Calculated properties

LAK on r²SCAN geometries run on amorphous form of InGaZnO4, O atom (bonded to 1 In, 1 Ga and 2 Zn; 3.23 Å from the defect) at interstitial H (charge +1; as a hydroxyl; nearest metals Ga at 2.4 Å, Zn at 2.5 Å, Zn at 2.7 Å, Zn at 2.8 Å and Ga at 2.9 Å) (remark: such values missed their lab check; a learned potential made the glass; includes a lasting rearrangement of the glass) finished: ¹⁷O quadrupolar coupling constant C_Q = -2.98 MHz